Task: estimate the HSEsol result for In3AlF6 (space group Immm).
Answer: calculated band gap 3.45 eV

Q: What does r2SCAN meta-GGA give for Ag7V8O24 (space group Pm) (remark: the magnetic order is undecided)?
A: The largest atomic moment is 0.35 μB, the magnetisation is 0.02 T, the size of the spin polarisation at Fermi level is 50 % and the lead of parallel spins over the best other order is 0.0 meV per magnetic atom.

Q: What does r2SCAN meta-GGA give for the (10-11) facet of Mg2PtGa (space group P63/mmc)?
A: The surface energy is 1.22 J/m².

Task: estimate the r2SCAN+rVV10 result for LaAlSi (space group I41md).
Answer: formation energy -0.75 eV per atom

Q: What does r2SCAN meta-GGA give for PdPtIn2 (space group P4/mmm)?
A: The density is 12.56 g/cm³ and the states at Fermi level is 0.315 per eV per atom.

Task: estimate the r2SCAN meta-GGA result for SrY3Si4 (space group P21/m).
Answer: bulk modulus 78 GPa

Q: What does r2SCAN meta-GGA give for the (0001) facet of Mn2GaC MAX phase (space group P63/mmc) (remark: on the Mn side of (0001), next to Mn)?
A: The barrier to splitting gaseous N2 in r2SCAN is 1.46 eV, the barrier to splitting adsorbed N2 in r2SCAN is 2.14 eV, the transition-state energy for splitting N2 in r2SCAN is 1.460 eV and the energy of N2's fragments side by side in r2SCAN is -0.49 eV.

Task: estimate the r2SCAN meta-GGA result for Ac2Si2S7 (space group Pc).
Answer: bulk modulus 44 GPa